DFT results

formula & space group & theory & result \\
\hline
Al2 O7 Si1 Sr2 & #4 & r2SCAN meta-GGA & mean Bader charge on strontium atoms 1.66 e; mean Bader charge on aluminum atoms 2.56 e; mean Bader charge on silicon atoms 3.31 e; mean Bader charge on oxygen atoms -1.68 e \\
Ga1 Y1 Zn2 & #38 & r2SCAN meta-GGA & real part of the dielectric constant at a wavelength of 633 nm 3.0; dielectric loss factor ε″ at 633 nm wavelength 25 \\
Hf1 K3 Sc2 Te6 & #12 & r2SCAN+rVV10 & nearest-neighbour Hf–Te distance 2.92 Å; nearest-neighbour Sc–Te distance 2.95 Å; nearest-neighbour K–Te distance 3.43 Å \\
Si2 Sn1 Zr5 & #140 & r2SCAN meta-GGA & L* (CIELAB colour) 74; redness (a*) 0.00; b* value 3; CIE 1976 a,b chroma 3 \\